DFT results

DFT-PBEsol run on MoWN2 (space group Cm) finished: electronic density of states near the Fermi level (within about 0.4 eV) = 0.394 states/eV per atom
DFT-PBEsol run on CoFeO2 (space group P2/m), -2.25% biaxial strain in (100), no Poisson relaxation (remark: doubtful: the average over energy may be far from the value at the Fermi level itself, and can even change the other way) finished: electronic density of states near the Fermi level (within about 0.4 eV) = 0.544 states/eV per atom
DFT (LDA) run on As3Ga3N4Sb2 (space group P3m1) finished: electronic density of states near the Fermi level (within about 0.4 eV) = 0.347 states/eV per atom
revTPSS run on Au10SrBa (space group P6/mmm) finished: electronic density of states near the Fermi level (within about 0.4 eV) = 0.372 states/eV per atom
DFT-PBEsol run on B2 CaCd (space group Pm-3m) finished: electronic density of states near the Fermi level (within about 0.4 eV) = 0.661 states/eV per atom
rev-vdW-DF2 run on Sn8C7Ge (space group P3m1), +1.6% biaxial strain in (0001), no Poisson relaxation finished: electronic density of states near the Fermi level (within about 0.4 eV) = 0.127 states/eV per atom, half-trace of the in-plane stress tensor (compression negative) = 3.814 GPa
DFT-PBEsol run on Nb6CN2 (space group P-31c) finished: electronic density of states near the Fermi level (within about 0.4 eV) = 0.367 states/eV per atom, energy per atom referenced to the P312 atomic arrangement = 0.068 meV/atom
DFT-PBEsol run on MnZnPI (space group Cm) finished: electronic density of states near the Fermi level (within about 0.4 eV) = 0.179 states/eV per atom, largest on-site spin moment = 3.962 μ_B
DFT-PBEsol run on GaW4S8 (space group F-43m), (001) in-plane biaxial strain of +0.75% (remark: doubtful: the average over energy may be far from the value at the Fermi level itself, and can even change the other way) finished: electronic density of states near the Fermi level (within about 0.4 eV) = 0.374 states/eV per atom
DFT-PBEsol run on TiZrHfN3 (space group C2/m), (001) in-plane biaxial strain of +1% finished: electronic density of states near the Fermi level (within about 0.4 eV) = 0.313 states/eV per atom, energy relative to the unstrained structure = 3.254 meV/atom, half-trace of the in-plane stress tensor (compression negative) = 4.848 GPa
DFT-PBE run on Hf2Zr3VN6 (space group C2) finished: electronic density of states near the Fermi level (within about 0.4 eV) = 0.375 states/eV per atom
AM05 run on ZrHfAl4C5 (space group R3m), (0001) in-plane biaxial strain of -3% finished: electronic density of states near the Fermi level (within about 0.4 eV) = 0.166 states/eV per atom
DFT-PBEsol run on Fe2GeSi (space group P-6m2), (0001) in-plane biaxial strain of +2% finished: electronic density of states near the Fermi level (within about 0.4 eV) = 0.850 states/eV per atom, spin polarisation near the Fermi level = -58.10 %, largest on-site spin moment = 1.136 μ_B, energy relative to the unstrained structure = 13.34 meV/atom, half-trace of the in-plane stress tensor (compression negative) = 7.636 GPa
DFT-PBE run on BiCu4Li2AsO8 (space group P4mm), using the Li2Pd4BiAsO8 cell parameters (remark: doubtful) finished: electronic density of states near the Fermi level (within about 0.4 eV) = 0.367 states/eV per atom
rev-vdW-DF2 run on orthorhombic WTe2, (001) in-plane biaxial strain of -2.4% finished: electronic density of states near the Fermi level (within about 0.4 eV) = 0.257 states/eV per atom, energy relative to the unstrained structure = 16.33 meV/atom, half-trace of the in-plane stress tensor (compression negative) = -4.422 GPa
DFT-r2SCAN run on W3AlC2 (space group P63/mmc) finished: electronic density of states near the Fermi level (within about 0.4 eV) = 0.656 states/eV per atom